Calculated properties

Within r²SCAN+U+rVV10, Mn₅SnO₁₂ (C2/m) is found to have an elastic stiffness C11 of 364 GPa, an elastic stiffness C12 of 75.4 GPa, an elastic stiffness C13 of 22.4 GPa, an elastic stiffness C22 of 364 GPa, an elastic stiffness C23 of 22.5 GPa and an elastic stiffness C33 of 47.0 GPa.
Within r²SCAN, BaLaIr₄Ge₄ (P4/mmm) is found to have an elastic stiffness C11 of 227 GPa, an elastic stiffness C12 of 85.6 GPa, an elastic stiffness C13 of 58.9 GPa, an elastic stiffness C33 of 90.9 GPa, an elastic stiffness C44 of 69.3 GPa and an elastic stiffness C66 of 96.2 GPa.
Ca₃Tl₅ (Cmcm) was studied in r²SCAN, where its elastic stiffness C44 equals 7.0 GPa, its elastic stiffness C55 equals 18.6 GPa and its elastic stiffness C66 equals 21.1 GPa.
Within r²SCAN+U, Ba(VO)₂(PO₄)₂ (P2₁/c) is found to have an elastic stiffness C44 of 46.5 GPa, an elastic stiffness C55 of 35.3 GPa, an elastic stiffness C66 of 24.7 GPa, an elastic stiffness C15 of -5.1 GPa, an elastic stiffness C25 of 3.4 GPa and an elastic stiffness C35 of -4.8 GPa.
Within r²SCAN, Ca2AgGeSi2 (Fmmm) is found to have an elastic stiffness C44 of 31.8 GPa, an elastic stiffness C55 of 61.0 GPa and an elastic stiffness C66 of 30.4 GPa.
Mg₄PdPtSi₂ (P6̄m2) was studied in r²SCAN, where its elastic stiffness C11 equals 223 GPa, its elastic stiffness C12 equals 96.8 GPa, its elastic stiffness C13 equals 36.3 GPa, its elastic stiffness C33 equals 146 GPa and its elastic stiffness C44 equals 54.9 GPa.
NiGa2TeO6 (C2/c) was studied in r²SCAN+U, where its elastic stiffness C44 equals 69.3 GPa, its elastic stiffness C55 equals 53.5 GPa, its elastic stiffness C66 equals 38.3 GPa, its elastic stiffness C15 equals -4.4 GPa, its elastic stiffness C25 equals 21.3 GPa and its elastic stiffness C35 equals 12.0 GPa.
Within r²SCAN, Y6RhS5 (C2/m) is found to have an elastic stiffness C46 of 13.7 GPa.
SrCa₂MoO₆ (P2₁/c) was studied in r²SCAN, where its elastic stiffness C11 equals 202 GPa, its elastic stiffness C12 equals 83.7 GPa, its elastic stiffness C13 equals 67.8 GPa, its elastic stiffness C22 equals 223 GPa, its elastic stiffness C23 equals 56.3 GPa and its elastic stiffness C33 equals 171 GPa.
Within r²SCAN+rVV10, As₂P (Cm) is found to have an elastic stiffness C46 of 6.2 GPa.
La₃Os₂O₁₀ (C2/m) was studied in r²SCAN, where its elastic stiffness C46 equals -3.7 GPa.
Within r²SCAN+U, low-temperature 2H-barium manganese trioxide is found to have an elastic stiffness C11 of 154 GPa, an elastic stiffness C12 of 57.9 GPa, an elastic stiffness C13 of 12.8 GPa, an elastic stiffness C33 of 200 GPa and an elastic stiffness C44 of 13.4 GPa.
Within r²SCAN+rVV10, GaAlTe3 (Cc) is found to have an elastic stiffness C11 of 61.9 GPa, an elastic stiffness C12 of 18.5 GPa, an elastic stiffness C13 of 13.2 GPa, an elastic stiffness C22 of 53.0 GPa, an elastic stiffness C23 of 12.3 GPa and an elastic stiffness C33 of 76.0 GPa.
Within r²SCAN, Sc₂CrIr₅B₂ (P4/mbm) is found to have an elastic stiffness C11 of 369 GPa, an elastic stiffness C12 of 180 GPa, an elastic stiffness C13 of 184 GPa, an elastic stiffness C33 of 372 GPa, an elastic stiffness C44 of 133 GPa and an elastic stiffness C66 of 128 GPa.
C11H11CaNO7 (P-1) was studied in r²SCAN+rVV10, where its elastic stiffness C44 equals 6.6 GPa, its elastic stiffness C55 equals 5.8 GPa, its elastic stiffness C66 equals 19.4 GPa, its elastic stiffness C14 equals 0.5 GPa, its elastic stiffness C15 equals 6.4 GPa and its elastic stiffness C16 equals -6.7 GPa.
Cu3Au-type MnPd₃ was studied in r²SCAN, where its elastic stiffness C11 equals 203 GPa, its elastic stiffness C12 equals 141 GPa and its elastic stiffness C44 equals 84.1 GPa.
TaFeGa (Imma) was studied in r²SCAN, where its elastic stiffness C44 equals 124 GPa, its elastic stiffness C55 equals 118 GPa and its elastic stiffness C66 equals 113 GPa.
ScMgB₄ (Immm) was studied in r²SCAN, where its elastic stiffness C44 equals 127 GPa, its elastic stiffness C55 equals 123 GPa and its elastic stiffness C66 equals 225 GPa.
Ca₉Sn₃O₂ (P3̄m1) was studied in r²SCAN, where its elastic stiffness C11 equals 109 GPa, its elastic stiffness C12 equals 20.4 GPa, its elastic stiffness C13 equals 16.9 GPa, its elastic stiffness C33 equals 112 GPa, its elastic stiffness C44 equals 40.1 GPa and its elastic stiffness C14 equals -5.1 GPa.
Sc₆Zn₂ON (Fm3̄m) was studied in r²SCAN, where its elastic stiffness C11 equals 228 GPa, its elastic stiffness C12 equals 51.7 GPa and its elastic stiffness C44 equals 88.5 GPa.
Within r²SCAN, V₂Mo₃Ru (I4₁/amd) is found to have an elastic stiffness C11 of 407 GPa, an elastic stiffness C12 of 218 GPa, an elastic stiffness C13 of 156 GPa, an elastic stiffness C33 of 462 GPa, an elastic stiffness C44 of 95.3 GPa and an elastic stiffness C66 of 148 GPa.
Within r²SCAN+rVV10, Sr₂La₄P₃O₂ (I4/mmm) is found to have an elastic stiffness C11 of 127 GPa, an elastic stiffness C12 of 58.6 GPa, an elastic stiffness C13 of 36.9 GPa, an elastic stiffness C33 of 135 GPa, an elastic stiffness C44 of 29.9 GPa and an elastic stiffness C66 of 40.4 GPa.
La₁₂ZnSn₃ (P4/mmm) was studied in r²SCAN, where its elastic stiffness C11 equals 63.0 GPa, its elastic stiffness C12 equals 30.8 GPa, its elastic stiffness C13 equals 30.2 GPa, its elastic stiffness C33 equals 58.9 GPa, its elastic stiffness C44 equals 24.2 GPa and its elastic stiffness C66 equals 26.8 GPa.
Within r²SCAN+rVV10, Cu2BeSiTe4 (I-42m) is found to have an elastic stiffness C11 of 88.7 GPa, an elastic stiffness C12 of 48.3 GPa, an elastic stiffness C13 of 48.1 GPa, an elastic stiffness C33 of 91.8 GPa, an elastic stiffness C44 of 41.9 GPa and an elastic stiffness C66 of 41.5 GPa.